reaction in water with H₂O and SiF₃(OP(O)(OH)₂) as reactants and H₃PO₄ and SiF₃(OH) as products, undissociated molecules at 1 mol/L in pure water, no explicit solvent by r2SCAN-D4/SMD//B3LYP-D4 (remark: checked against only a few measurements) -> Gibbs energy of reaction at 25 °C -24.9 kJ/mol
aqueous-phase process Si(OH)₂(NH₂)₂ + H₃PO₄ → NH₃ + Si(OH)₂(NH₂)(OP(O)(OH)₂), undissociated molecules at 1 mol/L in pure water, no explicit solvent by DLPNO-CCSD(T)/CBS//B3LYP-D4 plus ωB97M-V/SMD solvation (remark: checked against only a few measurements) -> Gibbs energy of reaction at 25 °C -53.9 kJ/mol
the aqueous reaction H2O + SiH2(GeH3)2 → SiH2(OH)(GeH3) + GeH4, undissociated molecules at 1 mol/L in pure water, no explicit solvent by ωB97M-V/SMD//B3LYP-D4 (remark: checked against only a few measurements) -> Gibbs energy of reaction at 25 °C -59.7 kJ/mol, electronic energy of reaction -42.2 kJ/mol
the aqueous reaction HF + Zr(OH)3(NH2) → NH3 + ZrF(OH)3, undissociated molecules at 1 mol/L in pure water, no explicit solvent by DLPNO-CCSD(T)/CBS//B3LYP-D4 plus ωB97M-V/SMD solvation (remark: checked against only a few measurements; the continuum hydrates HF too weakly) -> Gibbs energy of reaction at 25 °C -98.1 kJ/mol